Calculated properties

r2SCANh gives Ba$_{3}$O$_{12}$SrTi$_{4}$ (I4mm) an average volume per atom of 12.6 Å³/atom. r2SCAN gives Al$_{2}$Cr$_{3}$CuS$_{8}$ (R3m) an average volume per atom of 17.5 Å³/atom.